Task: estimate the r2SCAN+rVV10 result for TiReS2Se2 in #156.
Answer: N(E) within ~0.4 eV of E_F 0.523 states/eV per atom, spin polarization around the Fermi energy 35.39 % and largest on-site spin moment 0.610 Bohr magnetons

Task: estimate the DFT (LDA) result for SbNbCS in #44.
Answer: N(E) within ~0.4 eV of E_F 0.341 states/eV per atom

Task: estimate the DFT (PBEsol) result for Ga2NP in #160.
Answer: N(E) within ~0.4 eV of E_F 0.077 states/eV per atom

Task: estimate the DFT (r2SCAN) result for TiNbSi2 in Immm.
Answer: N(E) within ~0.4 eV of E_F 0.461 states/eV per atom

Task: estimate the DFT (LDA) result for Mo2Ni2Cu2AlIr in #47 (1 + 1 superlattice).
Answer: N(E) within ~0.4 eV of E_F 1.007 states/eV per atom

Task: estimate the WC result for NbMoNi6 in #25 (1 + 1 superlattice).
Answer: N(E) within ~0.4 eV of E_F 0.767 states/eV per atom

Task: estimate the DFT (PBEsol) result for Cu3Ga in #194.
Answer: N(E) within ~0.4 eV of E_F 0.315 states/eV per atom

Task: estimate the DFT (PBE) result for TiSiGe2 in #115 (1 + 1 superlattice).
Answer: N(E) within ~0.4 eV of E_F 0.615 states/eV per atom

Task: estimate the r2SCAN+SOC result for TaNbCN in #25 (3 + 3 superlattice).
Answer: N(E) within ~0.4 eV of E_F 0.512 states/eV per atom

Q: What does DFT (LDA) give for HfZrS2SeTe in #8 (1 + 1 superlattice)?
A: The N(E) within ~0.4 eV of E_F is 0.197 states/eV per atom.

Q: What does WC give for In3AsSb2 in P3m1?
A: The N(E) within ~0.4 eV of E_F is 0.056 states/eV per atom.

Task: estimate the DFT (PBE) result for Nb2NO in #166.
Answer: N(E) within ~0.4 eV of E_F 0.556 states/eV per atom